- clean MgO(100) slab, Cl atom (bonded to Hf, and to Mg of the surface; one of 4 alike) of intact adsorbed HfCl4, coverage 0.71 per nm²: PBEsol ΔSCF on r2SCAN+rVV10 geometries (remark: its lab check passed, but had no case like this; a bond of the surface opens) Cl 2p3/2 BE (vs. E_vac of the adsorbate-free surface, one-point calibration to experiment) 203.54 eV
- gas-phase reaction GaCl2(hfac) → GaCl2 + hfac, hfac: hexafluoroacetylacetonato: r2SCAN-D4//PBE0-D3(BJ) (remark: not checked against measurements) bond dissociation enthalpy (BDE) at 298 K 418.9 kJ mol⁻¹
- zincblende AlAs, arsenic–aluminum divacancy, in its lowest form at each charge: hybrid DFT (HSE06) (remark: not checked against measurements) ΔE_f (q = +1, E_F = E_VBM) at a hydrostatic volume change ΔV/V_0 = -1.5% 12 meV, ΔE_f (q = +1, E_F = E_VBM) at a hydrostatic volume change ΔV/V_0 = +1.5% -34 meV, strain-induced change in formation energy of the defect in charge state +1 with the Fermi level at the valence band maximum, most favourable orientation, (001) biaxial strain of +2% -30 meV, strain-induced shift in formation energy for the lowest-energy defect orientation, uniaxial stress along [110], -1% strain, q = +1, E_F = E_VBM 38 meV, strain-induced shift in formation energy for the lowest-energy defect orientation, uniaxial stress along [110], +1% strain, q = +1, E_F = E_VBM -23 meV
- the gas-phase dissociative ionization e⁻ + SiMe2Br2 → SiMe2Br + Br⁺ + 2 e⁻: PBE0-D3(BJ)//ωB97X-D3(BJ) (remark: not checked against measurements) minimum energy thermochemically required for the reaction at 0 K 15.82 eV
- clean W(100), one impact of a neutral 15 eV He atom, incident along the normal, on a line that passes 0.19 Å from W 1.5 Å below the top and 0.21 Å from W 4.7 Å below the top, slab at 0 K, depths below the host's highest atom, negative above it: r2SCAN molecular dynamics (remark: one trajectory, not a mean) rise in potential energy 14.7 fs into the simulation 13.78 eV, rise in potential energy 18.3 fs into the simulation 3.80 eV, rise in potential energy 23.8 fs into the simulation 1.05 eV, rise in potential energy 26.4 fs into the simulation 0.54 eV, rise in potential energy 28.9 fs into the simulation 0.37 eV, rise in potential energy 33.9 fs into the simulation 0.34 eV
- 4H-SiC [P6_3mc], Si self-interstitial, net spin 1 μB at charge +1 and 0 μB at charge 0: DD-r2SCAN (remark: a lower state was found; one charge is never the lowest (negative U)) mass-weighted displacement ΔQ between charge states +1 and 0 0.89 amu^½ Å, maximum displacement of any atom between the q = +1 and q = 0 geometries 0.07 Å
- amorphous InGaZnO_x (In/Ga/Zn molar ratio 3/1/1), In atom (bonded to 6 O at 2.07 to 2.41 Å), defect-free, quenched sample 3: DFT (r2SCAN) (remark: such values missed their lab check, which had only other elements; a learned potential made the glass; the sign means little, as η is near 1) indium-115 quadrupolar coupling C_Q -198 MHz, quadrupolar asymmetry parameter η_Q 1
- hydrogenated amorphous silicon carbonitride (a-SiCN:H, 21 at.% H, Si46N32C26H28 cell), reaction Si-H + H2O → Si-OH + H2 of one molecule with one Si-H bond, at one 1.49 Å bond picked as typical, with the attacked Si bonded to 1 H, 1 N and 2 C, and the leaving H to 1 Si: rev-vdW-DF2 on r2SCAN+rVV10 geometries (remark: not checked against measurements; the glass is a bond-switching model; other bonds change too; this glass's gap and easiest reactions may be those of defects) E(pre-reaction complex) − E(empty glass) − E(free molecule) -0.23 eV
- amorphous InGaZnO_x (In/Ga/Zn molar ratio 1/1/2), O atom (bonded to 1 In and 2 Ga at 1.85 to 2.13 Å), defect-free, quenched sample 1: DFT (r2SCAN) (remark: such values missed their lab check; a learned potential made the glass) ¹⁷O quadrupole coupling constant (C_Q) 5.32 MHz, quadrupolar asymmetry parameter η_Q 0.27
- monolayer GeS (SnS type), at -2% strain along the armchair axis with the other axis held, uniform polarization reversal at fixed lattice: DFT (PBEsol) (remark: not checked against measurements) switching barrier E_b 54.09 meV per 4-atom cell
- amorphous SiO2 with 4.1 OH per nm², reaction OctSH → C8H17S* + H* (by S-H scission, opening one of the surface's Si-O bonds; OctSH = 1-octanethiol), 2.90 nm² cell, gas at 10 Pa: transition-state theory on ωB97M-V//r2SCAN+rVV10 (remark: r2SCAN+rVV10 missed its lab check on sticking probabilities; a lower path may exist; one patch of a glass that a learned potential made; the product can fall back, so it assumes a further step that takes 1 s; the slab has a lower form; with estimated vibrations) log10 of the site-normalised net rate (s⁻¹) at 150 °C, parallel reactions not considered -13.6, log10 of the site-normalised net rate (s⁻¹) at 250 °C, parallel reactions not considered -12.3, log10 of the site-normalised net rate (s⁻¹) at 350 °C, parallel reactions not considered -12.7, log10 of the site-normalised net rate (s⁻¹) at 450 °C, parallel reactions not considered -13.1
- GaLa3Br3 [Pm-3m], r2SCAN structure: r2SCAN + spin-orbit coupling + Boltzmann transport with a constant mean free path (remark: the same calculation in r2SCAN missed its lab check; without dispersion, so weakly bound layers or chains may lie too far apart) apparent carrier concentration from the magnitude of the mean Hall coefficient at 295 K 0.574 ×10²² cm⁻³, carrier Hall mobility normalised to a mean free path of 1 nm at 295 K 2.30 cm²/(V s)